| Compound | Space group | Method | Cell volume per atom [Å³ per atom] |
|---|---|---|---|
| Li2NaInCl6 | R3 | PET-OMat-S (machine-learned potential) | 23 |
| Mg₂CdZnSe₄ | P4̄m2 | DFT-r2SCAN | 26 |
| Hg3Cd5S8 | R3m | vdW-DF-cx | 26 |
| Zr₃NiAuCuAl₃ | P6̄ | vdW-DF-C09 | 17 |